{"formula": "amorphous Ga-Zn mixed oxide with a molar Ga-to-Zn ratio of 1:5", "case": "Zn atom (bonded to 4 O; 2.93 Å from the defect) at interstitial H (charge -1; as a hydroxyl; nearest metals Zn at 2.3 Å, Zn at 2.4 Å, Zn at 2.5 Å, Ga at 2.5 Å and Zn at 2.7 Å)", "xc": "DFT (r2SCAN)", "remark": "such values missed their lab check; a learned potential made the glass; metals trap two of the electrons, and in HSE06 such forms are almost never as stable as charge +1; includes a lasting rearrangement of the glass", "quadrupole coupling C_Q of ⁶⁷Zn [MHz]": 21.5, "field-gradient asymmetry η": 0.78}
{"formula": "low-density a-InGaZnO4 (ρ = 4.75 g/cm³)", "case": "Zn atom (bonded to 4 O; 3.27 Å from the defect) at an O vacancy with one H 4.3 Å away (charge +1; as H on metal; the missing O was bonded to 2 In and 1 Ga; the metals nearest to the vacant site are Ga at 1.9 Å, In at 2.4 Å, In at 2.9 Å, Zn at 3.3 Å and Zn at 4.0 Å)", "xc": "DFT (r2SCAN)", "remark": "such values missed their lab check; a learned potential made the glass", "quadrupole coupling C_Q of ⁶⁷Zn [MHz]": 42.6, "field-gradient asymmetry η": 0.41}
{"formula": "amorphous In-Zn mixed oxide with a molar In-to-Zn ratio of 1:3", "case": "Zn atom (bonded to 4 O; 3.50 Å from the defect) at an O vacancy with one H 3.5 Å away (charge -1; as H on metal; the missing O was bonded to 1 In and 3 Zn; the metals nearest to the vacant site are Zn at 1.5 Å, Zn at 2.0 Å, Zn at 2.1 Å, In at 2.1 Å and In at 3.5 Å)", "xc": "HSE06 on r2SCAN geometries", "remark": "such values missed their lab check; a learned potential made the glass; it may ionize in a larger cell; metals trap two of the electrons, and in HSE06 such forms are almost never as stable as charge +1", "quadrupole coupling C_Q of ⁶⁷Zn [MHz]": 28.0}
{"formula": "amorphous Ga-Zn mixed oxide with a molar Ga-to-Zn ratio of 1:2", "case": "Zn atom (bonded to 4 O; 2.31 Å from the defect) at an O vacancy (charge 0; the missing O was bonded to 1 Ga and 3 Zn; nearest metals Zn at 1.6 Å, Zn at 1.7 Å, Ga at 1.8 Å, Zn at 2.3 Å and Zn at 3.5 Å)", "xc": "DFT (r2SCAN)", "remark": "such values missed their lab check; a learned potential made the glass", "quadrupole coupling C_Q of ⁶⁷Zn [MHz]": 29.0, "field-gradient asymmetry η": 0.55}
{"formula": "amorphous In-Zn mixed oxide with a molar In-to-Zn ratio of 1:2", "case": "Zn atom (bonded to 4 O at 1.95 to 2.09 Å), quenched sample no. 3, free of defects", "xc": "DFT (r2SCAN)", "remark": "such values missed their lab check; a learned potential made the glass", "quadrupole coupling C_Q of ⁶⁷Zn [MHz]": 22.1, "field-gradient asymmetry η": 0.78}
{"formula": "amorphous Ga-Zn oxide (Ga:Zn = 1:1)", "case": "Zn atom (bonded to 5 O; 3.00 Å from the defect) at interstitial H (charge -1; as H on metal; nearest metals Ga at 1.6 Å, Zn at 2.2 Å, Ga at 2.5 Å, Zn at 2.9 Å and Zn at 3.0 Å)", "xc": "DFT (r2SCAN)", "remark": "such values missed their lab check; a learned potential made the glass; usually not the lowest form at this charge", "quadrupole coupling C_Q of ⁶⁷Zn [MHz]": -16.5, "field-gradient asymmetry η": 0.71}
{"formula": "amorphous In-Zn mixed oxide with a molar In-to-Zn ratio of 2:1", "case": "Zn atom (bonded to 4 O; 2.08 Å from the defect) at an O vacancy (charge 0; the missing O was bonded to 2 In and 1 Zn; nearest metals In at 1.5 Å, In at 1.9 Å, Zn at 2.1 Å, Zn at 3.6 Å and In at 3.6 Å)", "xc": "LAK on r2SCAN geometries", "remark": "such values missed their lab check; a learned potential made the glass; includes a lasting rearrangement of the glass", "quadrupole coupling C_Q of ⁶⁷Zn [MHz]": -20.4}
{"formula": "amorphous InGaZnO_x (In/Ga/Zn molar ratio 1/1/2)", "case": "Zn atom (bonded to 4 O; 2.98 Å from the defect) at an O vacancy holding two H (charge +2; as one H on metal and a hydroxyl; the missing O was bonded to 1 In, 1 Ga and 2 Zn; nearest metals Zn at 2.0 Å, Zn at 2.0 Å, In at 2.2 Å, Ga at 2.4 Å and Zn at 3.4 Å)", "xc": "LAK on r2SCAN geometries", "remark": "such values missed their lab check; a learned potential made the glass", "quadrupole coupling C_Q of ⁶⁷Zn [MHz]": -18.0}